Computed values

1. cubic yttrium sesquioxide in Ia-3, Ni on the Y site (Ni_Y), charge 0, spin 1/2, on the Y site with 6 O at a mean 2.28 Å, about Ci symmetry, nucleus: Y with 6 O at 2.24 to 2.33 Å, 3.96 Å from the atom with the most spin, mean of 2 alike: hybrid DFT (HSE06) (remark: hardly checked against measurements for such a metal; the isotropic part lacks core polarization) yttrium-89 principal hyperfine coupling closest to zero 0.31 MHz, ⁸⁹Y hyperfine A-tensor eigenvalue of second-largest magnitude 0.42 MHz, largest-magnitude principal component of A(⁸⁹Y) 1.31 MHz